P63/mmc Na3P(0001) on Pnma SrCO3(100)
functional: r2SCAN+rVV10 with HSE06 band edges
valence offset (film less substrate): 3.36 eV
conduction offset (film less substrate): -1.88 eV

orthorhombic Ca3VN3(010)/α-Cr2O3(0001) junction
functional: r2SCAN+rVV10 with HSE06 band edges
valence offset (film less substrate): 1.91 eV
conduction offset (film less substrate): -0.72 eV

orthorhombic Si2CN4(100)/SiO2(110) (I-42d) junction
functional: r2SCAN+rVV10 with HSE06 band edges
valence offset (film less substrate): 2.17 eV
conduction offset (film less substrate): 0.11 eV

tetragonal AlInAs2(112) [zincblende (110)]/tetragonal AlGaAs2(100) [zincblende (110)] junction, coincidence cell 3
functional: HSE06
remark: not checked against measurements
valence offset (film less substrate): 0.15 eV
conduction offset (film less substrate): -0.20 eV

Fm-3m BaS(100) on I4/mmm Ca4Bi2O(001)
functional: r2SCAN+rVV10 with HSE06 band edges
valence offset (film less substrate): -3.23 eV
conduction offset (film less substrate): -1.09 eV

cubic ZrO2(110)/delafossite CuCrO2(1-102) junction
functional: r2SCAN+rVV10 with HSE06 band edges
valence offset (film less substrate): -1.93 eV
conduction offset (film less substrate): -0.20 eV

cubic LaP(100)/rock-salt NdN(100) junction
functional: r2SCAN+rVV10 with HSE06 band edges
remark: 4f levels left out
valence offset (film less substrate): 0.55 eV
conduction offset (film less substrate): 0.13 eV

Pn-3m SiC2N4(110) on P-4m2 InGaP2(112) [zincblende (110)]
functional: r2SCAN+rVV10 with HSE06 band edges
valence offset (film less substrate): -1.78 eV
conduction offset (film less substrate): 2.00 eV

orthorhombic BeSiN2(120)/hexagonal BaAgP(10-12) junction
functional: r2SCAN+rVV10 with HSE06 band edges
valence offset (film less substrate): -2.71 eV
conduction offset (film less substrate): 3.05 eV

SiO2(100) (I-42d)/tetragonal LaCuOSe(100) junction
functional: r2SCAN+rVV10 with HSE06 band edges
valence offset (film less substrate): -3.42 eV
conduction offset (film less substrate): 1.78 eV

orthorhombic RuAs2(010)/hexagonal AgCoO2(10-14) junction
functional: r2SCAN+rVV10 with HSE06 band edges
valence offset (film less substrate): 0.33 eV
conduction offset (film less substrate): -1.47 eV

tetragonal InGaAs2(112) [zincblende (110)]/tetragonal CuInSe2(110) junction, coincidence cell 2
functional: r2SCAN+rVV10 with dielectric-dependent hybrid r2SCAN band edges
remark: not checked against measurements
valence offset (film less substrate): 0.28 eV
conduction offset (film less substrate): 0.10 eV

tetragonal LiOH(001)/tetragonal Ba3SiO5(001) junction
functional: r2SCAN+rVV10 with HSE06 band edges
valence offset (film less substrate): -2.47 eV
conduction offset (film less substrate): -1.22 eV

X1-La2SiO5(10-1)/hexagonal MoTe2(0001) junction
functional: r2SCAN+rVV10 with HSE06 band edges
valence offset (film less substrate): -1.75 eV
conduction offset (film less substrate): 3.29 eV

trigonal HfS2(0001)/tetragonal CdZnTe2(112) [zincblende (110)] junction
functional: r2SCAN+rVV10 with HSE06 band edges
valence offset (film less substrate): -1.32 eV
conduction offset (film less substrate): -1.00 eV

cubic Mg3NF3(100)/cubic Si(100) junction
functional: r2SCAN+rVV10 with HSE06 band edges
valence offset (film less substrate): -3.08 eV
conduction offset (film less substrate): 1.29 eV

Fddd Sc2S3(001) on P-3m1 Mg3Nb6O11(11-20)
functional: r2SCAN+rVV10 with HSE06 band edges
valence offset (film less substrate): -1.42 eV
conduction offset (film less substrate): -0.67 eV

I41/amd TiO2(112) on Ia-3 Ho2O3(100)
functional: r2SCAN+rVV10 with HSE06 band edges
remark: 4f levels left out
valence offset (film less substrate): -0.53 eV
conduction offset (film less substrate): -2.47 eV

cubic AlP(110)/cubic ZnS(110) junction
functional: r2SCAN+rVV10 with dielectric-dependent hybrid r2SCAN band edges
valence offset (film less substrate): 0.91 eV

F-43m BAs(110) on Fd-3m Lu2Ti2O7(110)
functional: r2SCAN+rVV10 with HSE06 band edges
valence offset (film less substrate): 3.30 eV
conduction offset (film less substrate): 0.78 eV

tetragonal CdSnAs2(100)/chalcopyrite CuAlTe2(001) junction, coincidence cell 2
functional: HSE06
remark: not checked against measurements
valence offset (film less substrate): -0.30 eV
conduction offset (film less substrate): -2.22 eV

cubic BN(110)/hexagonal InN(10-10) junction
functional: r2SCAN+rVV10 with HSE06 band edges
valence offset (film less substrate): -0.73 eV
conduction offset (film less substrate): 4.37 eV

cubic CdTe(100)/cubic InSb(100) junction, coincidence cell 2
functional: HSE06
valence offset (film less substrate): -0.47 eV
lab value: the interface of InSb with CdTe: valence band offset 0.87 eV (in size, (100) face, room temperature deposit, not ordered, abrupt interface, soft X-ray photoemission)

cubic CdS(100)/tetragonal InGaAs2(001) [zincblende (100)] junction, coincidence cell 4
functional: r2SCAN+rVV10 with HSE06 band edges
remark: not checked against measurements
valence offset (film less substrate): -1.20 eV
conduction offset (film less substrate): 0.35 eV